According to r2SCAN, hexagonal SmNiP(112̄8) (P6₃/mmc) (spin polarisation off) has a surface energy γ of 1.4 J/m².